DFT results

crystal; space group; case; theory; remark; result
TlC4O2F2; P-1; -; GGA-PBEsol; doubtful; hole eff. mass (directional harmonic avg.) 2.880 m₀
CaGeAs2O8; No. 12; -; revTPSS; doubtful; hole eff. mass (directional harmonic avg.) 1.903 m₀
K4CdAs2; No. 166; -; GGA-PBEsol; -; "hole eff. mass (directional harmonic avg.) 1.884 m₀; Hill shear modulus 7.81 GPa; Young's modulus (Voigt–Reuss–Hill average) 20.12 GPa; C11 28.53 GPa; C12 9.21 GPa"
Al2SSe2; No. 109; -; r²SCAN; -; hole eff. mass (directional harmonic avg.) 0.555 m₀
Li6PO5Br; No. 216; -; HSE; doubtful; hole eff. mass (directional harmonic avg.) 2.473 m₀
BAl3P2As2; No. 35; -; MS1; -; hole eff. mass (directional harmonic avg.) 0.353 m₀
Be4Hg3S6Se; R3m; -; GGA-PBEsol; -; hole eff. mass (directional harmonic avg.) 0.431 m₀
Rb2PbSe2O8; No. 166; -; WC; -; hole eff. mass (directional harmonic avg.) 2.754 m₀
CaPb2O5; No. 15; -; r²SCAN; doubtful; hole eff. mass (directional harmonic avg.) 2.021 m₀
K4NiPdSe4; C2/m; -; r²SCAN; doubtful; hole eff. mass (directional harmonic avg.) 2.697 m₀
Sr6AsP2At3; No. 12; uniaxial strain ε = -2% along [100]; GGA-PBEsol; -; "hole eff. mass (directional harmonic avg.) 0.581 m₀; ΔE vs. the undeformed cell 2.176 meV atom⁻¹; uniaxial stress (tension positive) -0.956 GPa"
Rb3KCu2As2; No. 6; lattice parameters set to Rb3KCu2P2 values; r²SCAN; -; hole eff. mass (directional harmonic avg.) 2.014 m₀
Sr2TaNO3; Immm; at 4 GPa; BEEF-vdW; -; hole eff. mass (directional harmonic avg.) 0.362 m₀
1T-hafnium(IV) selenide; -; +3% strain along the [0001] axis, no transverse cell relaxation; vdW-DF2; -; "hole eff. mass (directional harmonic avg.) 0.284 m₀; ΔE vs. the undeformed cell 1.876 meV atom⁻¹; uniaxial stress (tension positive) 0.687 GPa"
H2GaCl5; No. 1; -; rev-vdW-DF2; doubtful; hole eff. mass (directional harmonic avg.) 2.185 m₀
RuAgF6; No. 148; uniaxial strain ε = -2.4% along [0001]; r²SCAN; doubtful; hole eff. mass (directional harmonic avg.) 1.449 m₀